First-principles data

formula  case  functional  C-H distance (breaking bond) [Å]  C-H Mayer bond order (breaking bond)  O-H distance (forming bond) [Å]  O-H Mayer bond order (forming bond)
transition state of the gas-phase abstraction Ru(EtCp)(dmpd) + OH → Ru(cyclo[C(CH2CH2)CHCHCHCH])(dmpd) + H2O  doublet path; dmpd: 2,4-dimethylpentadienyl  ωB97X-D3(BJ)  1.23  0.67  1.29  0.41